{"compound": "hexagonal Na-Hg compound NaHg₂", "space_group": "No. 191", "system": "(101̄0) surface plane, 13.5 Å film", "method": "LDA", "remark": "doubtful: it includes the strain energy of another functional's geometry", "surface energy [J/m2]": 0.73}
{"compound": "tetragonal Bi₂Ge₄Nb₃Sb₂Ta", "space_group": "No. 107", "method": "PBE+rVV10L", "remark": "doubtful: it includes the strain energy of another functional's geometry", "ΔH_mix relative to BiNb₂Ge₂Sb (P4mm) and BiTa₂Ge₂Sb (P4mm) [meV atom⁻¹]": -2.528}